PBEsol on HSE06 geometries gives Nb on Zr's site next to interstitial F in monoclinic ZrO2 (P21/c) (charge -1, spin 1/2, about C1 symmetry, nucleus: Zr with 7 O at 2.05 to 2.30 Å, 3.38 Å from the atom with the most spin) (remark: hardly checked against measurements for such a metal; the isotropic part is numerically unsure by about 3 MHz; the isotropic part lacks core polarization) an isotropic ⁹¹Zr hyperfine coupling a of -4.31 MHz.